Computed values

When an MFM capacitor at V = 0 (film: Pca21 Hf<sub>0.5</sub>Zr<sub>0.5</sub>O<sub>2</sub> (001), both electrodes: WN (0001) with N termination) (8 cation planes thick, ordered alloy, NiAs-type WN strained to fit the film, abrupt single-domain model, polarization counted from cubic fluorite) is calculated with r2SCAN+rVV10 (remark: not checked against measurements; the electrode is strained by up to 7.2%; the relaxation didn't fully converge; an electrode reconstructed), the out-of-plane zero-field polarization of the structure in the film's middle (counted from cubic fluorite) is 73.6 μC/cm², the electric displacement field in the film's middle is 77.6 μC/cm² and the out-of-plane strain in the film's middle (relative to the bulk at the same in-plane lattice) is -0.9 %.